With HSE06 on r2SCAN geometries, we obtain for a Ga atom (bonded to 4 O; 3.95 Å from the defect) at an O vacancy (charge 0; the missing O was bonded to 2 In, 1 Ga and 1 Zn; nearest metals Ga at 1.4 Å, In at 2.0 Å, Zn at 2.5 Å, In at 2.7 Å and Zn at 3.2 Å) in a-InGaZnO4 (remark: such values missed their lab check; a learned potential made the glass) a NQCC C_Q for Ga-71 of 10.2 MHz.